Fe_S in free-standing monolayer 2H-WS2 by r2SCAN+rVV10 with spin–orbit coupling (remark: such values missed their lab check) => transition level above valence band (+1/0) 0.42 eV, transition level below conduction band (+1/0) 1.29 eV, transition level relative to the vacuum level (+1/0) -5.31 eV, transition level above valence band (0/-1) 1.71 eV, transition level below conduction band (0/-1) 0.00 eV, transition level relative to the vacuum level (0/-1) -4.01 eV
Al on Mo's site in free-standing monolayer 2H-MoS2 by rev-vdW-DF2 (remark: such values missed their lab check) => transition level above valence band (+1/0) -0.07 eV, transition level below conduction band (+1/0) 1.80 eV, transition level relative to the vacuum level (+1/0) -6.23 eV, transition level above valence band (0/-1) 0.94 eV, transition level below conduction band (0/-1) 0.79 eV, transition level relative to the vacuum level (0/-1) -5.22 eV
monoclinic HfO2 (P2_1/c), Hf-site Re (ReHf), in its lowest form at each charge by r2SCAN meta-GGA (remark: not checked against measurements) => transition level above valence band (0/-1) 3.93 eV, pressure coefficient of the transition level's height above the valence band (0/-1) 15 meV/GPa, pressure coefficient of the transition level's depth below the conduction band (0/-1) -10 meV/GPa
alpha-Al2O3 (R-3c), P on Al's site, net spin 1 μB at charge +1 and 0 μB at charge 0 by HSE06 hybrid DFT (remark: one charge is never the lowest (negative U)) => transition level above valence band (+1/0) 4.38 eV, transition level below conduction band (+1/0) 3.73 eV